Calculated properties

At the DD-PBE0 on HSE06 geometries level, the S-vacancy pair (S_C–v_Si) in 4H-silicon carbide (4H polytype, charge -1, spin 1/2, on the hexagonal site of C and the quasi-cubic site of Si, about C1 symmetry, nucleus: C with 4 Si at 1.88 to 1.90 Å, 2.9 Å from the atom with the most spin) shows an A_iso(¹³C) of 17.7 MHz, a ¹³C anisotropic hyperfine parameter b (A∥ = a + 2b) of 4.37 MHz and a spin-up minus spin-down electron count in the atom's Voronoi cell of 0.040 electrons.

At the r²SCAN on HSE06 geometries level, the Mg-S pair (Mg_C–S_C) in carbon (Fd-3m) (charge +1, spin 1/2, about C3v symmetry, nucleus: C with 4 C at 1.47 to 1.57 Å, 1.47 Å from the atom with the most spin, mean of 6 alike) (remark: in a test radical the isotropic part was over 25% off the all-electron value) shows an A_iso(¹³C) of -8.14 MHz and a ¹³C anisotropic hyperfine parameter b (A∥ = a + 2b) of 0.58 MHz.